First-principles data

aluminum arsenide (AlAs) (F-43m), substitutional C on the As site at the Al-core 90° Shockley partial, Burgers vector 1/6⟨112⟩, line along ⟨110⟩, glide plane (111), core structure: glide set, with the double-period reconstruction, one defect per 16.1 Å of line; r2SCAN; d_min(C–X) in bulk, X = any neighboring atom, charge state -1 2.02 Å; q_Löwdin(C), bulk, defect charge -1 -1.05 e